Calculated properties

formula, symmetry, system, method, remark, result
Y6As2Sb3Bi, C2/m, -, OFR2, doubtful: it includes the strain energy of another functional's geometry, heat of formation -1.4 eV/atom
In4Te2SeS, "R3m, No. 160", -, PET-OMat-S+D3(BJ) (machine-learned potential), -, heat of formation -0.4 eV/atom
YVO3, "Pm-3m, No. 221", -, PBEsol+U+SOC, doubtful, net magnetic moment μ 0.1 Bohr magnetons per atom
Zr4HfCrN6, "C2/m, No. 12", -, PBEsol, -, net magnetic moment μ 0.1 Bohr magnetons per atom
Ba2Bi2O7, "C2/m, No. 12", "(010) biaxial strain, ε = -3.6%", HSE06, -, calculated band-gap energy 2.6 eV
NiCdF6, R-3, -, r2SCAN, doubtful, orientationally averaged effective hole mass (harmonic average) 4.210 mₑ
BiRuF6, "R-3, No. 148", -, PBEsol, -, heat of formation -1.9 eV/atom
Co4SiGe, Pmn21, -, r2SCAN, -, heat of formation -0.2 eV/atom
Fe6InGe, "P4/mmm, No. 123", -, PBEsol, -, net magnetic moment μ 1.7 Bohr magnetons per atom
LaCrC2, "Amm2, No. 38", 8 GPa, PET-OMat-S (machine-learned potential), -, mean atomic volume 14 A^3/atom
In3Al3S2Te4, Cm, -, HSE06+D3(BJ), -, calculated band-gap energy 1.9 eV
PdCu3Au, Cm, at 4 GPa, EAM (force field), -, mean atomic volume 13 A^3/atom
zircon-type ytterbium arsenate, -, "ε = +3% along [001], all other strain components zero", r2SCAN, doubtful, orientationally averaged effective hole mass (harmonic average) 2.636 mₑ
Cs2PbCl4, "C2/m, No. 12", -, PBEsol, -, ε(0) 12
UNiSb2, "P4/nmm, No. 129", -, r2SCAN, not the ground state, density of states within about 0.2 eV of the Fermi energy 0.711 states/eV per atom; DOS spin polarization near EF 37.10 %; largest atomic spin magnetic moment 2.408 μ_B
Ca3In3Sn2VO14, "P321, No. 150", -, rSCAN, doubtful: it includes the strain energy of another functional's geometry, heat of formation -2.2 eV/atom
Y3ZnGa2, "I4/mmm, No. 139", "I4/mmm configuration, 67% heteroatomic pairs", r2SCAN, -, heat of formation -0.6 eV/atom
ZnCoO2, Pmmm, -, PBEsol+DMFT, -, largest local d moment surviving at long times in the paramagnet 2.868 μ_B; maximum short-time (τ = 0) d-shell moment 2.890 μ_B
SbSe2, "C2/m, No. 12", "(001) biaxial strain, ε = -2%", LDA, -, electron band mass 0.23 mₑ
PuSi, Pm-3m, -, LDA, -, heat of formation -0.3 eV/atom
Au4Ge, "P4/nbm, No. 125", -, PET-OMAD-S (machine-learned potential), -, lowest optical phonon frequency at Γ (imaginary shown as negative) 26.21 cm⁻¹
Ga4TeS3, "Pm, No. 6", "P1 configuration, 39% heteroatomic pairs", SevenNet-0+D3(BJ) (machine-learned potential), -, bulk modulus B 27 GPa
RhNi2Cu5, C2/m, -, r2SCAN, -, heat of formation 0.1 eV/atom
TiCo3Ni5, "Imm2, No. 44", -, EAM (force field), -, mean atomic volume 12 A^3/atom